Within PBE+D3, Bi3SbTe6 in R3m (-2.4% biaxial strain in the (0001) plane) is found to have a mean electron effective mass of 0.09 m_e.

A two-dimensional crystal of CuAlTe2 (uniaxial ΔL/L0 = +6% along the in-plane direction orthogonal to a shortest lattice vector) was studied in PW91, where its hole mass (harmonic mean over directions) equals 0.407 m_e and its energy relative to the unstrained cell equals 22.71 meV/atom.

FeAu2Ni in P4/mmm was studied in GGA-PBE, where its density of states within about 0.2 eV of the Fermi level equals 0.749 states/eV per atom, its mean Fermi velocity equals 3.775 10⁵ m/s, its spin polarisation near the Fermi level equals -46.88 % and its largest spin moment on one atom equals 2.952 μB.

Within GGA-PBEsol, LiGaO2 in Fd-3m is found to have a formation energy of -2.05 eV/atom.

Within mBJ, Cd4Hg2SSe5 in P3m1 is found to have a hole mass (harmonic mean over directions) of 0.359 m_e.

SnSi5Ge6 in C2 was studied in GGA-PBE, where its mean electron effective mass equals 0.14 m_e.

Pb2CGe in R3m was studied in SevenNet-l3i5 (machine-learned potential), where its volume equals 22.7 Å³/atom.

Within SevenNet-l3i5 (machine-learned potential), SrLa2TiO6 in R32 (remark: without LO-TO splitting) is found to have a highest zone-center phonon frequency of 709 cm-1.